Simulation summary

1. PdCd$_3$ in Pm$\bar{3}$m, (111)-oriented surface, slab thickness = 4.8 Å: vdW-DF-cx (remark: doubtful: it includes the strain energy of another functional's geometry) surface energy 1.0 J/m2
2. Pd$_3$P$_2$S$_8$ in P$\bar{3}$m1, 2D slab, 2 layers thick: DFT-LDA ionization energy 6.0 eV
3. SrEuSi$_2$Ge$_2$ in Imm2: PET-OMat-S (machine-learned potential) bulk modulus 51 GPa
4. CrCdSTe in P3m1, (11$\bar{2}$0)-oriented surface, slab thickness = 7.6 Å: DFT (PBEsol) largest spin moment on one atom 2.816 μB
5. Ge in Ia$\bar{3}$, (110)-oriented surface, d$_{slab}$ = 4.9 Å, hydrogen termination: DFT (PBE) electron affinity 3.5 eV
6. TaW in C2/m, (100)-oriented surface, slab thickness = 16.0 Å: EAM (force field) surface energy 2.7 J/m2
7. WMo$_3$S$_4$Se$_4$ in P3m1, neutral missing Mo atom (site 1 of 3), 36-atom cell, μ$_i$ = μ$_i$(pure element): r²SCAN+D3(BJ) defect formation energy 6.1 eV
8. AgCl, (001)-cut slab, around 11 angstroms thick, outermost silver swapped out for sodium: revPBE computed smallest direct gap 3.272 eV
9. GeSb2SeTe3, I substituting for Te (next to 3 Ge) in a sheet, 1 in 12: DFT-LDA (remark: doubtful) work function 3.9 eV
10. inverse Heusler Mn2RuSi in F-43m, (110) surface, 4.0 Å film: DFT (PBEsol) surface energy 2.8 J/m2
11. Sr2TiSnO6 in I4/m: rigid-ion Morse (force field) (remark: doubtful) volume 13 Å³/atom
12. HfNb2TiO8 in Cmm2: SevenNet-l3i5 (machine-learned potential) shear modulus (Hill average) 73.85 GPa, Young's modulus (Hill average) 197.6 GPa, Poisson's ratio (Hill average) 0.338, longitudinal speed of sound in a polycrystal 6.978 km/s, transverse speed of sound in a polycrystal 3.451 km/s, elastic Debye temperature 503.0 K